Calculations on ZrNbGe [P4/nmm, #129] with DFT-HSE06 yield a density of states N(E) averaged over approximately E_F ± 0.2 eV of 0.331 states/eV per atom.
Calculations on SrCu [R-3m] (+0.75% biaxial strain in the (0001) plane) with SCAN+rVV10 yield a density of states N(E) averaged over approximately E_F ± 0.2 eV of 0.546 states/eV per atom and a Fermi velocity averaged over the Fermi surface of 5.316 10⁵ m/s.